When the neutral sulfur vacancy in ordered SrS0.25Se0.75 (P2/c) (32-site supercell, all Δμ = 0 relative to the elemental phases) is calculated with MACE-MPA-0 (machine-learned potential), the formation energy is 4.82 eV.